First-principles data

We ran LAK on r2SCAN geometries on an O atom (bonded to 1 In, 1 Ga and 1 Zn; 3.83 Å from the defect) at an O vacancy holding one H (charge -1; as H on metal; the missing O was bonded to 2 In, 1 Ga and 1 Zn; nearest metals Zn at 1.8 Å, In at 1.8 Å, Ga at 1.9 Å, In at 2.7 Å and Ga at 3.3 Å) in melt-quenched amorphous InGaZnO₄ (quench rate 270 K/ps) (remark: such values missed their lab check; a learned potential made the glass; it may ionize in a larger cell; metals trap two of the electrons, and in HSE06 such forms are almost never as stable as charge +1; includes a lasting rearrangement of the glass) and found that its C_Q(¹⁷O) is -3.24 MHz.